Calculated properties

Compound & Space group & Functional & Intrinsic electrical conductivity divided by the relaxation time at 300 K [×10¹⁸ per Ω m s] & Intrinsic electrical conductivity divided by the relaxation time at 600 K [×10¹⁸ per Ω m s] & Intrinsic electrical conductivity divided by the relaxation time at 900 K [×10¹⁸ per Ω m s] \\
\hline
Ba₂SnSbP & P2₁/m & HSE06 + SOC & 0.026 & 0.56 & 1.9 \\